Calculated properties

Task: estimate the PET-OMAD-S (machine-learned potential) result for TiTaGe in P4/nmm.
Answer: softest optical mode frequency at q = 0 (negative if unstable) 62.83 1/cm

Task: estimate the PET-MAD-S 1.6 (machine-learned potential) result for SrRu₂O₆ in P3̄1m.
Answer: softest optical mode frequency at q = 0 (negative if unstable) 113.8 1/cm

Q: What does DFT (PBEsol) give for Ba₂IrNiO₆ in Fm3̄m (+1% biaxial strain in the (001) plane)?
A: The softest optical mode frequency at q = 0 (negative if unstable) is 113.3 1/cm.

Q: What does optPBE-vdW give for anti-CdCl2-type diyttrium carbide (+4.5% shear strain between [11-20] and [1-100])?
A: The softest optical mode frequency at q = 0 (negative if unstable) is 126.2 1/cm.

Task: estimate the DFT (r2SCAN) result for Zr₂Te in P6₃/mmc (on the lattice of Zr2Se).
Answer: softest optical mode frequency at q = 0 (negative if unstable) 76.46 1/cm

Q: What does DFT (r2SCAN) give for Sc₂GeSe in R3̄m (+1.12% shear strain between [0001] and [1-100])?
A: The softest optical mode frequency at q = 0 (negative if unstable) is 142.8 1/cm.

Task: estimate the DFT (PBEsol) result for Zr2GaN in P63/mmc.
Answer: softest optical mode frequency at q = 0 (negative if unstable) 74.82 1/cm, phonon contribution to the basal-plane electrical resistivity at 300 K 24.56 μΩ·cm, phonon-limited resistivity along the c axis at 300 K 26.91 μΩ·cm, λ_ep 0.348 and electronic mean free path ℓ at 300 K 7.752 nm

Task: estimate the PET-OMat-S (machine-learned potential) result for Co₂Sn₃Pb in Fmm2.
Answer: softest optical mode frequency at q = 0 (negative if unstable) 86.41 1/cm